{"formula": "In₂Ga₃PSb₄", "sg": "Cm", "case": "point defect V_{In}⁰ (site 1 of 2), 30-atom cell, chemical potentials of the pure elements", "xc": "PET-OMat-S+D3(BJ) (machine-learned potential)", "formation energy [eV]": 1.12}
{"formula": "filled skutterudite Co₄SnSb₁₂", "case": "point defect V_{Sb}⁰, 34-atom cell, chemical potentials of the pure elements", "xc": "GGA-PBEsol", "remark": "doubtful", "formation energy [eV]": -0.60}
{"formula": "Cd₅B₃O₉Cl", "sg": "Cm", "case": "point defect V_{O}⁰ (site 2 of 5), 36-atom cell, chemical potentials of the pure elements", "xc": "r²SCAN", "formation energy [eV]": 4.97}
{"formula": "WMo₃S₂Se₆", "sg": "Pm", "case": "point defect V_{Se}⁰ (site 2 of 6), 24-atom cell, chemical potentials of the pure elements", "xc": "HSE", "remark": "doubtful: it includes the strain energy of another functional's geometry", "formation energy [eV]": 3.00}
{"formula": "LaAg₅", "sg": "F4̄3m", "case": "point defect Ag_{La}⁰, 24-atom cell, La-rich growth conditions", "xc": "LDA", "remark": "doubtful: it includes the strain energy of another functional's geometry", "formation energy [eV]": 3.26}
{"formula": "Mg₃Ni₂Ga", "sg": "Fd3̄m", "case": "point defect V_{Ga}⁰, 24-atom cell, chemical potentials of the pure elements", "xc": "HSE", "remark": "doubtful: it includes the strain energy of another functional's geometry", "formation energy [eV]": 2.75}
{"formula": "La2GeMoO8", "sg": "I-4", "case": "neutral La vacancy (site 2 of 2), 24-atom cell, from the pure elements", "xc": "GGA-PBEsol", "formation energy [eV]": 13.66}
{"formula": "SrLa₂Ag₂Al₇", "sg": "C2/m", "case": "point defect V_{Al}⁰ (6-fold site), 36-atom cell, chemical potentials of the pure elements", "xc": "r²SCAN", "formation energy [eV]": 2.06}
{"formula": "AlBrI2", "sg": "Cm", "case": "neutral I vacancy (2-fold site), 36-atom cell, from the pure elements", "xc": "HSE06+D3(BJ)", "remark": "doubtful: it includes the strain energy of another functional's geometry", "formation energy [eV]": 4.33}
{"formula": "K2Li2HfSe4", "sg": "C2/m", "case": "neutral K vacancy, 27-atom cell, from the pure elements", "xc": "r²SCAN", "formation energy [eV]": 3.31}
{"formula": "SrAg₄In₈", "sg": "C2/m", "case": "point defect Hᵢ⁰, 26-atom cell, chemical potentials of the pure elements", "xc": "optB88-vdW", "remark": "doubtful: it includes the strain energy of another functional's geometry", "formation energy [eV]": 0.65}
{"formula": "Zr₄Ti₃N₇", "sg": "P1̄", "case": "point defect V_{N}⁰ (next to 6 Zr), 28-atom cell, chemical potentials of the pure elements", "xc": "r²SCAN", "formation energy [eV]": 3.61}
{"formula": "Ti₅Al₂N₃", "sg": "R3̄m", "case": "point defect Tiᵢ⁰, 40-atom cell, chemical potentials of the pure elements", "xc": "HSE", "remark": "doubtful: it includes the strain energy of another functional's geometry", "formation energy [eV]": 4.46}
{"formula": "Ba₂Rh", "sg": "P3̄m1", "case": "point defect Rhᵢ⁰, 36-atom cell, Rh-rich growth conditions", "xc": "GGA-PBEsol", "remark": "doubtful: the cells may differ in a second way, such as a distortion that only some of them made, so their differences needn't come from the stated change", "formation energy [eV]": 0.79}
{"formula": "Y₂TaPt₉", "sg": "P4/mmm", "case": "point defect Ta_{Pt}⁰ (site 4 of 4), 24-atom cell, chemical potentials of the pure elements", "xc": "MACE-MPA-0 (machine-learned potential)", "formation energy [eV]": 1.06}
{"formula": "LaScGa₆", "sg": "P4/mmm", "case": "point defect Nᵢ⁰, 32-atom cell, chemical potentials of the pure elements", "xc": "r²SCAN", "formation energy [eV]": 0.25}